Simulation summary

When a surface Zn atom (bonded to 3 O, and to C of the adsorbate; 1.6 Å below the adsorbate-free surface's top heavy atom) beside intact adsorbed GaMe3 on bare, unpassivated amorphous InGaZnO4 (adsorption density 0.86 nm⁻²) is calculated with HSE06 ΔSCF on r²SCAN+rVV10 geometries (remark: its lab check passed, but had no case like this; one small patch, and a learned potential made the glass; its calibration, in a metal, may not carry over; at best metastable, as a reacted form is lower), the core-level Zn 2p3/2 binding energy (from the vacuum level of the adsorbate-free surface, calibrated to one measured line) is 1027.62 eV.
We ran HSE06 ΔSCF on r²SCAN+rVV10 geometries on a Zn atom (in C2H5Zn; bonded to C, and to 2 O of the surface) of the adsorbed product of the step O-H* + ZnEt2 → O-ZnEt* + C2H6 on hydroxylated w-ZnO(0001) with a bridging OH coverage of 5.6 nm⁻² (adsorption density 0.92 nm⁻²) (remark: its lab check passed, but had no case like this; the slab has an unscreened polarization field; the slab's own field lowers the top's lines by roughly 0.2 eV against the substrate's; its calibration, in a metal, may not carry over; the product may have lower forms) and found that its core-level Zn 2p3/2 binding energy (from the vacuum level of the adsorbate-free surface, calibrated to one measured line) is 1024.87 eV.